DFT results

amorphous InGaZnO4, In atom (neighbours O at 2.07, 2.08, 2.16, 2.21 and 2.29 Å; nearest metal Zn at 3.01 Å; 4.02 Å from the defect) at an O vacancy (charge +1; the missing O was bonded to 2 In and 2 Zn; nearest metals Zn at 1.9 Å, In at 2.1 Å, In at 2.4 Å, Ga at 3.0 Å and Zn at 3.4 Å) | r²SCAN (remark: a learned potential made the glass; it may ionize in a larger cell; this form is never the stable one in HSE06) | s-orbital spin population in the atom's PAW sphere 0.005 electrons | atomic p spin population (PAW sphere) 0.000 electrons | n_d↑ − n_d↓ in the atom's PAW sphere 0.000 electrons
amorphous Ga-Zn oxide (Ga:Zn = 2:1), Ga atom (neighbours O at 1.76, 1.88 and 1.89 Å; nearest metal Ga at 2.88 Å; 1.39 Å from the defect) with the most spin in its sphere at an O vacancy (charge +1; the missing O was bonded to 2 Ga and 1 Zn; nearest metals Ga at 1.4 Å, Ga at 1.8 Å, Zn at 2.6 Å, Ga at 3.5 Å and Zn at 3.6 Å) | HSE06 on r2SCAN geometries (remark: a learned potential made the glass; this form is never the stable one in HSE06) | s-orbital spin population in the atom's PAW sphere 0.053 electrons | atomic p spin population (PAW sphere) 0.085 electrons | n_d↑ − n_d↓ in the atom's PAW sphere 0.016 electrons
amorphous 3:1:1 indium-gallium-zinc oxide, In atom (neighbours O at 2.08, 2.13, 2.19, 2.22, 2.27 and 2.40 Å; nearest metal Ga at 3.08 Å; 4.6 Å from the defect) at an O vacancy holding two H (charge +1; as two H on metals; the missing O was bonded to 1 In and 3 Zn; nearest metals Zn at 2.0 Å, Zn at 2.1 Å, In at 2.2 Å, Zn at 2.8 Å and Zn at 3.3 Å) | HSE06 on r2SCAN geometries (remark: a learned potential made the glass; the structure isn't a minimum in HSE06; this form is never the stable one in HSE06) | s-orbital spin population in the atom's PAW sphere -0.002 electrons | atomic p spin population (PAW sphere) 0.000 electrons | n_d↑ − n_d↓ in the atom's PAW sphere 0.002 electrons
amorphous In-Ga-Zn oxide (In:Ga:Zn = 2:1:1), In atom (neighbours O at 2.14, 2.15, 2.17, 2.17 and 2.41 Å; nearest metal Ga at 3.15 Å; 2.27 Å from the defect) at an O vacancy (charge +1; the missing O was bonded to 3 In and 1 Zn; nearest metals In at 2.1 Å, Zn at 2.2 Å, In at 2.3 Å, In at 2.5 Å and Ga at 3.3 Å) | LAK on r2SCAN geometries (remark: a learned potential made the glass; it may ionize in a larger cell; this form is never the stable one in HSE06) | s-orbital spin population in the atom's PAW sphere 0.043 electrons | atomic p spin population (PAW sphere) 0.020 electrons | n_d↑ − n_d↓ in the atom's PAW sphere 0.003 electrons
amorphous 2:1:2 indium-gallium-zinc oxide, In atom (neighbours O at 2.06, 2.09, 2.12, 2.17 and 2.29 Å; nearest metal In at 3.00 Å; 2.29 Å from the defect) at an O vacancy (charge +1; the missing O was bonded to 2 In and 2 Zn; nearest metals In at 2.3 Å, In at 2.3 Å, Zn at 2.7 Å, Zn at 3.1 Å and In at 3.7 Å) | r²SCAN (remark: a learned potential made the glass; it may ionize in a larger cell; this form is never the stable one in HSE06) | s-orbital spin population in the atom's PAW sphere 0.008 electrons | atomic p spin population (PAW sphere) 0.002 electrons | n_d↑ − n_d↓ in the atom's PAW sphere 0.001 electrons
amorphous GaZnO_x (Ga/Zn = 1/2), Zn atom (neighbours O at 1.93, 1.99 and 2.01 Å; nearest metal Zn at 2.69 Å; 2.11 Å from the defect) at an O vacancy holding one H (charge 0; as H on metal; the missing O was bonded to 1 Ga and 2 Zn; nearest metals Ga at 1.8 Å, Zn at 1.9 Å, Zn at 2.1 Å, Zn at 3.0 Å and Ga at 3.4 Å) | r²SCAN (remark: a learned potential made the glass; this form is never the stable one in HSE06) | s-orbital spin population in the atom's PAW sphere 0.024 electrons | atomic p spin population (PAW sphere) 0.040 electrons | n_d↑ − n_d↓ in the atom's PAW sphere 0.022 electrons
amorphous 2:3:1 indium-gallium-zinc oxide, O atom (neighbours Ga at 1.83 Å (which has 3 O), In at 2.22 Å (5 O), In at 2.26 Å (6 O); 3.17 Å from the defect) at an O vacancy (charge +1; the missing O was bonded to 2 Ga and 1 Zn; nearest metals Ga at 1.8 Å, Ga at 1.8 Å, Zn at 2.7 Å, Ga at 3.5 Å and Zn at 3.5 Å) | LAK on r2SCAN geometries (remark: a learned potential made the glass; this form is never the stable one in HSE06) | s-orbital spin population in the atom's PAW sphere 0.004 electrons | atomic p spin population (PAW sphere) 0.128 electrons
amorphous 4:1:1 indium-gallium-zinc oxide, O atom (neighbours Ga at 1.86 Å (which has 4 O), Zn at 2.14 Å (5 O), In at 2.24 Å (5 O), In at 2.27 Å (5 O); 3.03 Å from the defect) at an O vacancy (charge +1; the missing O was bonded to 3 In; nearest metals In at 1.8 Å, In at 2.3 Å, In at 2.7 Å, In at 3.8 Å and In at 3.9 Å) | HSE06 on r2SCAN geometries (remark: a learned potential made the glass; it may ionize in a larger cell; this form is never the stable one in HSE06) | s-orbital spin population in the atom's PAW sphere 0.010 electrons | atomic p spin population (PAW sphere) 0.057 electrons
amorphous InGaO_x (In/Ga = 1/5), O atom (neighbours Ga at 1.86 Å (which has 4 O), In at 2.12 Å (5 O), In at 2.28 Å (6 O), In at 2.56 Å (6 O); 2.75 Å from the defect) at an O vacancy (charge +1; the missing O was bonded to 2 In and 2 Ga; nearest metals Ga at 2.1 Å, In at 2.2 Å, In at 2.2 Å, Ga at 2.6 Å and Ga at 3.1 Å) | HSE06 on r2SCAN geometries (remark: a learned potential made the glass; this form is never the stable one in HSE06) | s-orbital spin population in the atom's PAW sphere 0.009 electrons | atomic p spin population (PAW sphere) 0.039 electrons
amorphous InZnO_x (In/Zn = 1/3), In atom (neighbours O at 2.07, 2.11, 2.11, 2.14 and 2.44 Å; nearest metal Zn at 2.93 Å; 4.7 Å from the defect) at an O vacancy (charge +1; the missing O was bonded to 2 In and 1 Zn; nearest metals Zn at 1.8 Å, In at 2.2 Å, In at 2.3 Å, Zn at 3.2 Å and Zn at 3.3 Å) | LAK on r2SCAN geometries (remark: a learned potential made the glass; it may ionize in a larger cell; this form is never the stable one in HSE06) | s-orbital spin population in the atom's PAW sphere 0.006 electrons | atomic p spin population (PAW sphere) 0.004 electrons | n_d↑ − n_d↓ in the atom's PAW sphere 0.000 electrons
amorphous 1:2:1 indium-gallium-zinc oxide, Ga atom (neighbours O at 1.84, 1.91 and 1.96 Å; nearest metal Zn at 2.84 Å; 1.71 Å from the defect) with the most spin in its sphere at an O vacancy (charge +1; the missing O was bonded to 1 In and 2 Ga; nearest metals Ga at 1.7 Å, In at 2.7 Å, Ga at 2.9 Å, Ga at 3.0 Å and Zn at 3.1 Å) | HSE06 on r2SCAN geometries (remark: a learned potential made the glass; this form is never the stable one in HSE06) | s-orbital spin population in the atom's PAW sphere 0.190 electrons | atomic p spin population (PAW sphere) 0.134 electrons | n_d↑ − n_d↓ in the atom's PAW sphere 0.001 electrons
amorphous InZnO_x (In/Zn = 1/5), O atom (neighbours Zn at 1.95 Å (which has 4 O), Zn at 1.96 Å (4 O), Zn at 1.96 Å (3 O), Zn at 2.08 Å (4 O); 2.51 Å from the defect) at interstitial H (charge 0; as H on metal; nearest metals Zn at 1.7 Å, Zn at 1.7 Å, Zn at 2.4 Å, Zn at 2.7 Å and Zn at 2.8 Å) | HSE06 on r2SCAN geometries (remark: a learned potential made the glass; this form is never the stable one in HSE06) | s-orbital spin population in the atom's PAW sphere 0.003 electrons | atomic p spin population (PAW sphere) 0.071 electrons
amorphous 2:1:3 indium-gallium-zinc oxide, O atom (neighbours Zn at 1.92 Å (which has 4 O), Zn at 1.93 Å (4 O), Zn at 1.94 Å (3 O), Zn at 2.11 Å (5 O); 5.51 Å from the defect) at an O vacancy (charge +1; the missing O was bonded to 3 In and 1 Zn; nearest metals In at 2.3 Å, In at 2.4 Å, Zn at 2.5 Å, In at 2.8 Å and Ga at 3.0 Å) | HSE06 on r2SCAN geometries (remark: a learned potential made the glass; this form is never the stable one in HSE06) | s-orbital spin population in the atom's PAW sphere 0.004 electrons | atomic p spin population (PAW sphere) 0.050 electrons
amorphous GaZnO_x (Ga/Zn = 1/5), O atom (neighbours Ga at 1.84 Å (which has 3 O), Zn at 1.92 Å (4 O), Zn at 1.96 Å (4 O); 2.9 Å from the defect) at an O vacancy (charge +1; the missing O was bonded to 1 Ga and 2 Zn; nearest metals Ga at 1.8 Å, Zn at 1.9 Å, Zn at 2.6 Å, Zn at 2.8 Å and Zn at 2.9 Å) | LAK on r2SCAN geometries (remark: a learned potential made the glass; this form is never the stable one in HSE06) | s-orbital spin population in the atom's PAW sphere 0.005 electrons | atomic p spin population (PAW sphere) 0.060 electrons
amorphous In-Ga-Zn oxide (In:Ga:Zn = 3:1:2), Ga atom (neighbours O at 1.83, 1.85 and 1.86 Å; nearest metal Ga at 3.10 Å; 1.73 Å from the defect) with the most spin in its sphere at an O vacancy (charge +1; the missing O was bonded to 2 In and 1 Ga; nearest metals Ga at 1.7 Å, In at 2.1 Å, In at 2.4 Å, Ga at 3.4 Å and Zn at 3.5 Å) | LAK on r2SCAN geometries (remark: a learned potential made the glass; this form is never the stable one in HSE06) | s-orbital spin population in the atom's PAW sphere 0.092 electrons | atomic p spin population (PAW sphere) 0.092 electrons | n_d↑ − n_d↓ in the atom's PAW sphere 0.005 electrons
amorphous 4:2:3 indium-gallium-zinc oxide, O atom (neighbours Zn at 1.90 Å (which has 4 O), In at 2.12 Å (5 O), In at 2.15 Å (5 O); 2.33 Å from the defect) at interstitial H (charge 0; as H on metal; nearest metals Zn at 1.7 Å, In at 2.4 Å, Zn at 3.0 Å, In at 3.2 Å and Zn at 3.2 Å) | r²SCAN (remark: a learned potential made the glass; the structure isn't a minimum in HSE06; this form is never the stable one in HSE06) | s-orbital spin population in the atom's PAW sphere 0.006 electrons | atomic p spin population (PAW sphere) 0.137 electrons
amorphous 5:1:6 indium-gallium-zinc oxide, In atom (neighbours O at 2.05, 2.05 and 2.13 Å; nearest metal Zn at 3.32 Å; 1.98 Å from the defect) with the most spin in its sphere at an O vacancy (charge +1; the missing O was bonded to 2 In and 2 Zn; nearest metals In at 2.0 Å, Zn at 2.1 Å, In at 2.2 Å, Zn at 2.6 Å and Ga at 3.6 Å) | LAK on r2SCAN geometries (remark: a learned potential made the glass; this form is never the stable one in HSE06) | s-orbital spin population in the atom's PAW sphere 0.139 electrons | atomic p spin population (PAW sphere) 0.116 electrons | n_d↑ − n_d↓ in the atom's PAW sphere -0.007 electrons
amorphous In-Ga-Zn oxide (In:Ga:Zn = 1:3:2), Ga atom (neighbours O at 1.83, 1.84, 1.90 and 1.91 Å; nearest metal Zn at 2.97 Å; 2.79 Å from the defect) at interstitial H (charge 0; as H on metal; nearest metals Zn at 1.8 Å, Ga at 1.9 Å, Ga at 2.8 Å, Ga at 2.8 Å and Zn at 3.1 Å) | HSE06 on r2SCAN geometries (remark: a learned potential made the glass; this form is never the stable one in HSE06) | s-orbital spin population in the atom's PAW sphere -0.002 electrons | atomic p spin population (PAW sphere) -0.003 electrons | n_d↑ − n_d↓ in the atom's PAW sphere 0.000 electrons
amorphous Ga-Zn oxide (Ga:Zn = 1:1), Ga atom (neighbours O at 1.83, 1.84, 1.86 and 1.91 Å; nearest metal Zn at 3.05 Å; 2.6 Å from the defect) at interstitial H (charge 0; as H on metal; nearest metals Zn at 1.8 Å, Ga at 2.6 Å, Ga at 2.7 Å, Ga at 2.8 Å and Ga at 2.9 Å) | r²SCAN (remark: a learned potential made the glass; this form is never the stable one in HSE06) | s-orbital spin population in the atom's PAW sphere -0.002 electrons | atomic p spin population (PAW sphere) -0.003 electrons | n_d↑ − n_d↓ in the atom's PAW sphere -0.001 electrons
amorphous 1:4:1 indium-gallium-zinc oxide, In atom (neighbours O at 2.08, 2.11, 2.14, 2.15 and 2.23 Å; nearest metal Ga at 3.08 Å; 2.6 Å from the defect) at an O vacancy (charge +1; the missing O was bonded to 3 In and 1 Ga; nearest metals Ga at 1.9 Å, In at 2.3 Å, In at 2.6 Å, In at 2.6 Å and Ga at 3.2 Å) | HSE06 on r2SCAN geometries (remark: a learned potential made the glass; this form is never the stable one in HSE06) | s-orbital spin population in the atom's PAW sphere 0.007 electrons | atomic p spin population (PAW sphere) 0.000 electrons | n_d↑ − n_d↓ in the atom's PAW sphere 0.000 electrons
amorphous 1:1:2 indium-gallium-zinc oxide, O atom (neighbours Zn at 1.98 Å (which has 4 O), Zn at 2.00 Å (4 O), In at 2.17 Å (6 O), In at 2.22 Å (6 O); 4.87 Å from the defect) at interstitial H (charge 0; as H on metal; nearest metals Zn at 1.7 Å, Zn at 2.0 Å, Ga at 2.6 Å, Ga at 3.3 Å and In at 3.3 Å) | LAK on r2SCAN geometries (remark: a learned potential made the glass; the structure isn't a minimum in HSE06; this form is never the stable one in HSE06) | s-orbital spin population in the atom's PAW sphere 0.002 electrons | atomic p spin population (PAW sphere) 0.057 electrons
amorphous In-Ga oxide (In:Ga = 1:2), H atom (neighbours Ga at 1.94 Å (which has 4 O), Ga at 2.15 Å (4 O); nearest O at 2.29 and 2.37 Å; H at 0.910 Å) at an O vacancy holding two H (charge +1; as H2; the missing O was bonded to 4 Ga; nearest metals Ga at 1.9 Å, Ga at 2.2 Å, Ga at 2.3 Å, Ga at 2.3 Å and Ga at 3.3 Å) | LAK on r2SCAN geometries (remark: a learned potential made the glass; this form is never the stable one in HSE06) | s-orbital spin population in the atom's PAW sphere 0.079 electrons
Ga2O3 in the amorphous phase, Ga atom (neighbours O at 1.85, 1.85, 1.88 and 1.89 Å; nearest metal Ga at 2.97 Å; 5.01 Å from the defect) at an O vacancy holding one H (charge 0; as H on metal; the missing O was bonded to 3 Ga; nearest metals Ga at 1.7 Å, Ga at 1.9 Å, Ga at 2.5 Å, Ga at 3.3 Å and Ga at 3.3 Å) | r²SCAN (remark: a learned potential made the glass; this form is never the stable one in HSE06) | s-orbital spin population in the atom's PAW sphere 0.006 electrons | atomic p spin population (PAW sphere) 0.004 electrons | n_d↑ − n_d↓ in the atom's PAW sphere 0.002 electrons
amorphous 1:3:6 indium-gallium-zinc oxide, O atom (neighbours Zn at 1.94 Å (which has 4 O), Zn at 2.00 Å (4 O), Zn at 2.02 Å (4 O), Zn at 2.15 Å (5 O); 2.38 Å from the defect) with the most spin in its sphere at interstitial H (charge 0; as H on metal; nearest metals Zn at 1.7 Å, Zn at 1.7 Å, Zn at 2.6 Å, Zn at 3.3 Å and Ga at 3.4 Å) | LAK on r2SCAN geometries (remark: a learned potential made the glass; the structure isn't a minimum in HSE06; this form is never the stable one in HSE06) | s-orbital spin population in the atom's PAW sphere 0.006 electrons | atomic p spin population (PAW sphere) 0.259 electrons